Calculated properties

According to r²SCAN, Sb at a Σ = 11 (332)[1-10] symmetric tilt GB in body-centred cubic Mo (solute on the roomiest Mo site, 0.93 nm² of boundary per solute atom) (remark: this method missed its lab check) has an E_seg vs. substitutional solute in bulk Mo (E_seg < 0: segregation favored) of -0.81 eV.
According to RPBE, Zn at the coincidence interface of Mo(110) with Ta-terminated WC-type TaN(0001) (one solute atom per 1.05 nm², matched at 15:14 surface cells, rotated by 0.4°, TaN strained by 1.4% and -0.7%) (remark: not checked against measurements; an idealized interface, with no sites tried inside the TaN) has a segregation energy at the preferred site with respect to the substitutional position in bulk Mo (negative = exothermic) of -0.25 eV.
At the r²SCAN level, Fe at the Mo(110)/TiN(111) coincidence interface with Ti-terminated TiN (substitution at the most open Mo site, coverage one solute per 0.98 nm², 14 and 13 surface cells matched, relative rotation 0.8°, TiN strained 0.2% and -2.7%) (remark: not checked against measurements; an idealized interface, with no sites tried inside the TiN) shows an E_seg vs. substitutional solute in bulk Mo (E_seg < 0: segregation favored) of -0.01 eV.